## YSc₄AlN₆ [C2/m, monoclinic]
HISS results
remark: doubtful
CBM effective mass: 0.31 m_0

## Sc₅Ru₄Rh(110) surface [P4/mmm, tetragonal], 9.0 Å thick
optB88-vdW results
remark: doubtful: it includes the strain energy of another functional's geometry
surface energy per unit area: 2.06 J/m²

## elpasolite Rb₂NaHoF₆
revPBE0 results
remark: doubtful
calculated largest Eg near the Fermi energy: 8.406 eV
calculated highest occupied to lowest unoccupied eigenvalue gap: 8.406 eV

## AlSeI [C2/m, monoclinic], S_{I} defect, 1 of 12 replaced
HISS results
calculated largest Eg near the Fermi energy: 3.022 eV
largest local magnetic moment (spin contribution): 0.205 Bohr magnetons

## CdZn₂S₃ [Cc, monoclinic]
DFT-LDA results
calculated bandgap: 1.43 eV

## LaYTa2O8 [C2]
HSE06 hybrid DFT results
heat of formation: -3.41 eV atom⁻¹

## PbSn₂S₃(11-20) surface [P-3m1, trigonal], 4.1 Å thick
TASK results
valence band maximum below the vacuum level: 4.96 eV

## In3GaAl4N8 [P3m1], O substituting for N (site 2 of 8), 1 in 32
r2SCAN meta-GGA results
calculated largest Eg near the Fermi energy: 0.727 eV
calculated highest occupied to lowest unoccupied eigenvalue gap: 0.000 eV

## Rb₂LiCrBr₆(10-10) surface [P-3m1, trigonal], 12.6 Å thick
HSE06 hybrid DFT results
nearest-neighbor distance averaged over all atoms: 2.730 Å
z_max − z_min of the slab's atomic positions: 10.57 Å
shortest interatomic distance d_min: 2.511 Å

## LaRhPtAl₂ [P4/nmm, tetragonal]
r2SCAN meta-GGA results
cell parameter a: 4.362 Å
lattice constant c: 10.04 Å
volumetric mass density: 8.537 g/cm3
nearest-neighbor distance averaged over all atoms: 2.655 Å
shortest interatomic distance d_min: 2.472 Å

## Hf₃RuCu₂ [P4/mmm, tetragonal]
PET-OMAD-S (machine-learned potential) results
shear modulus (VRH average): 55.46 GPa
modulus of elasticity (Hill average): 147.2 GPa
elastic constant C11: 219.8 GPa
elastic constant C12: 105.5 GPa
elastic constant C13: 111.4 GPa
elastic constant C33: 185.6 GPa

## Sr9CaSi6 [C2/m], Sc substituting for Sr (4-fold site), 1 in 18
vdW-DF results
remark: doubtful: it includes the strain energy of another functional's geometry
substitution energy E_sub: 0.25 eV

## Y5Ir4In [P4/mmm], (110) surface, 9.4 Å film
rev-vdW-DF2 results
remark: doubtful: it includes the strain energy of another functional's geometry
surface energy per unit area: 1.41 J/m²

## 2H-tantalum diselenide, C_{Se} defect, 1 of 16 replaced
r2SCAN+D3(BJ) results
remark: doubtful: the cells may differ in a second way, such as a distortion that only some of them made, so their differences needn't come from the stated change
D(E) averaged from about 0.4 eV below to about 0.4 eV above EF: 0.455 states/eV per atom

## TbNi₄Au [F-43m, cubic], neutral Au_{Ni} defect, supercell size: 24 atoms
r2SCAN meta-GGA results
D(E) averaged from about 0.4 eV below to about 0.4 eV above EF: 0.980 states/eV per atom
spin polarization near the Fermi level: -48.52 %
M_tot per cell: 28.71 Bohr magnetons
largest local magnetic moment (spin contribution): 5.908 Bohr magnetons

## Mg2MnNi3 [P63/mmc], (10-10) surface, 12.7 Å film
r2SCAN meta-GGA results
E_vac − EF: 3.96 eV

## Sr2AgCuAs2 [P-6m2], Bi substituting for As (next to 3 Ag), 1 in 24
r2SCAN meta-GGA results
cell parameter a: 4.424 Å
lattice constant c: 8.477 Å
average distance from the impurity site to the 3 nearest atoms: 2.724 Å
change in average atomic volume: 1.004 %

## K₃TiNb₂O₉ [P-3m1, trigonal], neutral Ti_{Nb} defect, supercell size: 30 atoms
r2SCAN meta-GGA results
D(E) averaged from about 0.4 eV below to about 0.4 eV above EF: 0.441 states/eV per atom

## Y₂AgZn₄Al₃ [P-4m2, tetragonal], neutral V_{Zn} defect (site 3 of 3), supercell size: 30 atoms
r2SCAN+D3(BJ) results
D(E) averaged from about 0.4 eV below to about 0.4 eV above EF: 0.424 states/eV per atom

## ordered W₀.₆Mo₀.₄S₁.₄Se₀.₆ [Cm, monoclinic], two-dimensional (2D) nanosheet, 2-layer
r2SCAN meta-GGA results
calculated bandgap: 1.07 eV

## Ta₂Al₃, slab cut parallel to the (100) plane, ~9 Å thick, outermost Al replaced by Ru
HSE06 hybrid DFT results
calculated bandgap: 0.00 eV

## CaIrGaAl [C2/m]
PET-OMAD-S (machine-learned potential) results
wavenumber of the lowest-lying optical phonon at the Brillouin zone centre (negative if imaginary): 73.67 cm-1

## CuGeO₃ (copper germanate) [P2₁/c, monoclinic], (010)-oriented surface, 10.1 Å thick
HSE06 hybrid DFT results
remark: doubtful: two programs disagree under PBEsol
largest local magnetic moment (spin contribution): 0.761 Bohr magnetons

## low-pressure magnesium boron nitride, Ti_{Mg} defect (3-fold site), 1 of 24 replaced
r2SCAN+rVV10 results
remark: doubtful: the run may have ended in a false, metastable or unconverged electronic or spin state
substitution energy E_sub: 0.52 eV